Calculated properties

a mean-field microkinetic model on optB88-vdW//rev-vdW-DF2 (worse than guessing on published processes) run on ABC-type thermal Rh ALD on Rh(211) (A = Rh(hfac)(CO)2, B = O2, C = H2), doses: 10 Pa for 2 s then 100 Pa for 10 s then 100 Pa for 10 s, with 5 s purges, hfac: hexafluoroacetylacetonate (remark: this model missed its lab check; every site acts as a step edge in the model; the precursor already loosens a ligand as it lands; the model has no sink for the precursor's carbon, so any that stays limits growth; saturation is unsure, as dense layers rebuild the surface; no growth of Rh; that may be false, as this functional puts deposition too far uphill; a gap in growth may be false, as a full layer can jam in the model) finished: net Rh GPC at 100 °C = 0.00 atoms/nm²